{"formula": "Hf2ZrNi4As4", "sg": "Pm", "xc": "r2SCAN", "mean Bader charge (Hf) [e]": 1.67, "mean Bader charge (Zr) [e]": 1.56, "mean Bader charge (Ni) [e]": -0.21, "mean Bader charge (As) [e]": -1.01}
{"formula": "SrY4S5", "sg": "C2/m", "xc": "r2SCAN", "reflectance (450 nm) [%]": 20, "reflectance (550 nm) [%]": 65, "reflectance (633 nm) [%]": 78, "reflectance (650 nm) [%]": 79}
{"formula": "K2Ge3As3", "sg": "Pnnm", "xc": "r²SCAN+rVV10", "band centre from the valence band top (filled shells, As 4s) [eV]": -10.26, "electrons per atom (filled shells, As 4p)": 3.7, "band centre from the valence band top (filled shells, As 4p) [eV]": -2.40}
{"formula": "Y4ZnAl12", "sg": "Im-3m", "xc": "r2SCAN", "elastic constant (C11) [GPa]": 130, "elastic constant (C12) [GPa]": 48.2, "elastic constant (C44) [GPa]": 51.2}